DFT results

BiSb3O2S4, sheet
functional: PBEsol+D3(BJ)
remark: doubtful: it includes the strain energy of another functional's geometry
enthalpy of mixing from the two-dimensional end members Sb2OS2 and Bi2OS2 of the same structure type: 19.07 meV atom⁻¹